First-principles data

Calculations on W$_2$NbTaS$_4$Se$_4$ in Pm (1/1 SL) with PBE+D3(BJ) yield a density of states within about 0.4 eV of the Fermi level of 0.438 states/eV per atom.
With DFT-PBE, we obtain for the Co-Ir compound CoIr in P$\bar{3}$m1 (2/2 SL) a density of states within about 0.4 eV of the Fermi level of 1.089 states/eV per atom, a spin polarisation near the Fermi level of -3.22 % and a largest spin moment on one atom of 1.639 μB.
With LDA (VWN), we obtain for AlVSe4 in P2/m a density of states within about 0.4 eV of the Fermi level of 0.530 states/eV per atom and a largest spin moment on one atom of 0.000 μB.
With DFT-r2SCAN, we obtain for Ca$_2$N (dicalcium nitride) in R$\bar{3}$m a density of states within about 0.4 eV of the Fermi level of 0.272 states/eV per atom.
Calculations on ThAu in Cmcm with DFT-PBEsol yield a density of states within about 0.4 eV of the Fermi level of 0.988 states/eV per atom.
Calculations on InGaNAs in P3m1 with DFT-PBE yield a density of states within about 0.4 eV of the Fermi level of 0.316 states/eV per atom.
Calculations on PdPtTe$_2$S$_2$ in Pm with DFT-r2SCAN yield a density of states within about 0.4 eV of the Fermi level of 0.316 states/eV per atom.
Calculations on RuMo$_2$TiCN in Pmm2 (2/2 SL) with DFT-PBEsol yield a density of states within about 0.4 eV of the Fermi level of 0.572 states/eV per atom.
With WC, we obtain for the Ti-V-Mo compound TiVMo in Imma a density of states within about 0.4 eV of the Fermi level of 0.988 states/eV per atom.
Calculations on tulameenite (CuPt$_2$Fe) with DFT-r2SCAN (remark: not the ground state) yield a density of states within about 0.4 eV of the Fermi level of 0.574 states/eV per atom, a spin polarisation near the Fermi level of -51.08 % and a largest spin moment on one atom of 3.457 μB.
With DFT-r2SCAN, we obtain for NaCl-type cadmium selenide (remark: doubtful) a density of states within about 0.4 eV of the Fermi level of 0.089 states/eV per atom.
With DFT-PBEsol, we obtain for WTaSi$_2$C$_4$ in P222$_1$ (2/2 SL) a density of states within about 0.4 eV of the Fermi level of 0.535 states/eV per atom.
Calculations on AuInB$_2$C$_2$ in P$\bar{3}$m1 with r2SCAN+rVV10 (remark: doubtful: it relaxed to a cell whose proportions differ from the given one's by over 8%) yield a density of states within about 0.4 eV of the Fermi level of 0.216 states/eV per atom.
Calculations on the Mn-Ni-Zn compound MnNi$_3$Zn$_4$ in P4/mmm with DFT-r2SCAN yield a density of states within about 0.4 eV of the Fermi level of 0.440 states/eV per atom, a spin polarisation near the Fermi level of -29.39 % and a largest spin moment on one atom of 3.392 μB.
With DFT-PBEsol, we obtain for the Fe-Co-Ni-Pt compound Fe$_4$CoNiPt$_2$ in Pmmm (1/1 SL) (remark: doubtful) a density of states within about 0.4 eV of the Fermi level of 0.948 states/eV per atom and a spin polarisation near the Fermi level of -36.04 %.
Calculations on titanium niobium chromium nitride (TiNbCrN$_3$) in P$\bar{3}$m1 with DFT-PBEsol yield a density of states within about 0.4 eV of the Fermi level of 0.475 states/eV per atom, a spin polarisation near the Fermi level of 18.28 % and a largest spin moment on one atom of 2.177 μB.
Calculations on Au (gold) with DFT-PBEsol yield a density of states within about 0.4 eV of the Fermi level of 0.284 states/eV per atom.
With SCAN, we obtain for HfVCN in P4/mmm (remark: doubtful) a density of states within about 0.4 eV of the Fermi level of 0.610 states/eV per atom.
With DFT (LDA), we obtain for Mn2CoNiSi2 in P-6m2 (1 + 1 superlattice) a density of states within about 0.4 eV of the Fermi level of 0.843 states/eV per atom, a spin polarisation near the Fermi level of -21.61 % and a largest spin moment on one atom of 1.797 μB.
With DFT-PBE, we obtain for In2NaLiO2 in P4/mmm (1 + 1 superlattice) (remark: doubtful: the k-mesh, or the interpolation on it, may be too coarse) a density of states within about 0.4 eV of the Fermi level of 0.211 states/eV per atom.
Calculations on indium gallium antimonide (InGaSb$_2$) in C222 with DFT-PBEsol yield a density of states within about 0.4 eV of the Fermi level of 0.394 states/eV per atom.
With optB88-vdW, we obtain for hafnium molybdenum carbide (HfMoC$_2$) in P$\bar{3}$m1 a density of states within about 0.4 eV of the Fermi level of 0.411 states/eV per atom.
With RPBE, we obtain for the W-Nb-Mo compound WNbMo$_2$ in Fm$\bar{3}$m a density of states within about 0.4 eV of the Fermi level of 0.502 states/eV per atom.
Calculations on potassium lanthanum antimonide (KLaSb) in Imm2 with LAK yield a density of states within about 0.4 eV of the Fermi level of 0.476 states/eV per atom.